Calculated properties

crystal & case & functional & log10 kb (s⁻¹ per site, unit coverages) at 300 °C \\
\hline
elementary step *O2 → 2 *O on Rh(211) in the presence of 1.7 adsorbed EtCp per nm² & cell cross-section 1.78 nm^2 & harmonic transition-state theory on RPBE//rev-vdW-DF2 & -11.3 \\